formula	space group	case	functional	remark	result
wurtzite cadmium sulphide	-	Si in an interstitial position (Si_i)	G0W0 from r²SCAN + r²SCAN+rVV10 relaxation energies	a lower state may be missing; a charge may not be stable; not converged with the cell's size; not checked against measurements	transition level ε(+/0) measured from the VBM 2.00 eV
Si(NH2)3-NHSi(NH2)3 + HF reaction in water (Si–N bond breaking, silicon nitride cluster model)	-	3 further explicit waters, etchant at 1 mol/L, associative path	r²SCAN-D4/SMD//B3LYP-D4	this method missed its lab check; the change with temperature is unreliable; probably overstates the barrier, as another protonated group would leave first; ωB97M-V's Si-N barriers are far below those from measured etch rates	log10 of the per-bond transition state theory rate in s⁻¹ at 80 °C in 1 M etchant 6.0
polar orthorhombic (Pca21) ZrO2 with Sn on 18.8% of the cation sites	-	stress-free, one quasi-random Zr26Sn6O64 cell, uniform polarization reversal with the polar and spacer layers swapping roles	DFT-r2SCAN	not checked against measurements	activation barrier for ferroelectric switching 14.4 meV per formula unit; energy difference between the reversed and initial states at fixed dopant positions -6.4 meV per formula unit; ferroelectric polarization Ps along c, half of the total reversal 2P_s 37.9 μC cm⁻²
beta-gallium(III) oxide	C2/m, No. 12	Mg diffusing interstitially, path: the lowest for long-range travel along one line, charge +2	DFT-r2SCAN	a rival form or path lies close; not checked against measurements	lowest principal value of the migration dipole tensor, P_saddle − ⟨P_ground⟩ with the ground state averaged over its orientations (positive when it dilates the lattice) -6.2 eV; middle eigenvalue of ΔP = P_saddle − ⟨P_ground state⟩, with ⟨ ⟩ the average over orientations (positive for lattice expansion) -2.6 eV; max. principal value of the migration dipole tensor, transition state minus orientational average of the ground state (> 0 for expansion) 0.0 eV
methylated amorphous SiO2 (a model of SiOCH), with 2.8 Si-CH3 and 1.4 OH per nm²	-	pyridine adsorbed, 1.45 nm² cell	HSE06-D3(BJ)//r²SCAN+rVV10	not checked against measurements; one patch of a glass that a learned potential made; the slab may have a lower form	adsorption energy of the intact molecule, negative when bound -0.92 eV
non-crystalline In-Zn oxide of metal composition In:Zn = 1:2	-	O atom (bonded to 2 In and 2 Zn; 2.39 Å from the defect) at interstitial H (charge -1; as H on metal; nearest metals Zn at 1.7 Å, Zn at 1.7 Å, Zn at 1.8 Å, Zn at 2.8 Å and In at 3.2 Å)	DFT-r2SCAN	such values missed their lab check; a learned potential made the glass; it may ionize in a larger cell; usually not the lowest form at this charge	electric quadrupole coupling constant C_Q of the O-17 nucleus 2.11 MHz; quadrupolar asymmetry parameter ηQ 0.40
gaseous La(OMe)	-	name: methoxolanthanum	ωB97M-V//ωB97X-D3(BJ)	not a one-electron transition, so may not be a spectrum's first strong band	contribution of lanthanum 6s atomic orbitals to the molecular orbital that loses an electron on vertical ionization 88 %; contribution of lanthanum 5d atomic orbitals to the molecular orbital that loses an electron on vertical ionization 9 %; hole-orbital RMS radius (vertical ionisation) 2.5 Å
Ge3≡Ge• dangling bond near the GeO2/Ge(001) interface	-	1.5 Å into the Ge from interface 2, total charge 0, reaction: Ge• + HF → Ge-F + H	DFT-HSE06	one path at one site in one model; the released atom ends up bonded, not free; more than one step, with one saddle converged; not checked against measurements	apparent activation energy relative to the separated neutral dangling bond and gas-phase HF 1.38 eV